DFT results

antiperovskite Na3OCl (100)/tetragonal CaO2 (001) was studied in r2SCAN+rVV10 with HSE06 band edges, where its valence offset (film less substrate) equals -0.26 eV and its conduction offset (film less substrate) equals -1.71 eV. Within r2SCAN+rVV10 with HSE06 band edges, cubic GaSb (100)/orthorhombic BaZnOS (010) is found to have a valence offset (film less substrate) of 2.87 eV and a conduction offset (film less substrate) of 0.10 eV. F-43m SiGe(110) on I4/mmm BaO2(001) was studied in r2SCAN+rVV10 with HSE06 band edges, where its valence offset (film less substrate) equals 1.14 eV and its conduction offset (film less substrate) equals -1.71 eV. Within r2SCAN+rVV10 with HSE06 band edges, orthorhombic SrBi2Ta2O9 (100)/hexagonal CuAlO2 (10-10) is found to have a valence offset (film less substrate) of -1.88 eV and a conduction offset (film less substrate) of -1.64 eV. chalcopyrite AgAlTe2 (103)/monoclinic Ga2O3 (100) was studied in r2SCAN+rVV10 with HSE06 band edges, where its valence offset (film less substrate) equals 2.80 eV and its conduction offset (film less substrate) equals 0.60 eV. rock-salt MgO (100)/monoclinic Ba2ZnO3 (001) was studied in r2SCAN+rVV10 with HSE06 band edges, where its valence offset (film less substrate) equals -0.20 eV and its conduction offset (film less substrate) equals 2.03 eV. tetragonal ZnSiAs2 (110)/tetragonal AlGaAs2 (112) [zincblende (110)], fit 3 was studied in HSE06 (remark: not checked against measurements), where its valence offset (film less substrate) equals 0.11 eV and its conduction offset (film less substrate) equals 0.04 eV. Within r2SCAN+rVV10 with HSE06 band edges, orthorhombic ScAlN2 (110) [wurtzite (10-10)]/tetragonal InGaP2 (100) [zincblende (110)] is found to have a valence offset (film less substrate) of -1.40 eV and a conduction offset (film less substrate) of 1.03 eV. cubic InP (110)/tetragonal AlInAs2 (100) [zincblende (110)] was studied in r2SCAN+rVV10 with HSE06 band edges, where its valence offset (film less substrate) equals -0.26 eV and its conduction offset (film less substrate) equals -0.28 eV. Within HSE06, zinc-blende ZnTe (110)/tetragonal CuInSe2 (110) is found to have a valence offset (film less substrate) of 0.08 eV. Within r2SCAN+rVV10 with HSE06 band edges, tetragonal Ga2AsP (001) [zincblende (100)]/tetragonal SrS2 (112) is found to have a valence offset (film less substrate) of 0.44 eV and a conduction offset (film less substrate) of -0.17 eV. Within r2SCAN+rVV10 with HSE06 band edges, triclinic Fe3Al2Si3 (001)/rhombohedral KSmS2 (0001) (remark: 4f levels left out) is found to have a valence offset (film less substrate) of 2.23 eV and a conduction offset (film less substrate) of 0.14 eV.